{"compound": "NbSi₂ (niobium disilicide)", "space_group": "P6₂22", "system": "P at an interstitial site", "method": "DFT (PBEsol)", "remark": "not checked against measurements", "formation energy above that of the most favorable P site, at the Nb-rich extreme where the formation energy of a native defect falls to zero [eV]": 4.47, "formation energy above that of the most favorable P site, at the Si-rich extreme where the formation energy of a native defect falls to zero [eV]": 2.29, "relative formation energy of P (most stable site = 0) at chemical potentials midway between the two limits [eV]": 3.38}
{"compound": "CoSi (cobalt monosilicide)", "space_group": "P2₁3", "system": "P substituting for Si", "method": "RPBE", "remark": "not checked against measurements", "formation energy above that of the most favorable P site, at the Co-rich extreme where the formation energy of a native defect falls to zero [eV]": 0.00, "formation energy above that of the most favorable P site, at the Si-rich extreme where the formation energy of a native defect falls to zero [eV]": 0.00, "relative formation energy of P (most stable site = 0) at chemical potentials midway between the two limits [eV]": 0.00}
{"compound": "Ta", "space_group": "Im-3m", "system": "interstitial P", "method": "r2SCAN meta-GGA", "remark": "not checked against measurements", "relative formation energy of P (most stable site = 0) [eV]": 0.59}